Compound & Space group & Case & Theory & HER limiting potential (RPBE) [V] & Limiting potential of oxygen's reduction to water in RPBE [V] & Hydrogen adsorption free energy (RPBE) [eV] & Limiting potential of hydrogen evolution less that of oxygen's reduction to water in RPBE [V] \\
\hline
orthorhombic platinum silicide & Pnma & reactions: hydrogen oxygen reduction, pH: 0 & RPBE & -0.38 & -1.02 & -0.38 & 0.64 \\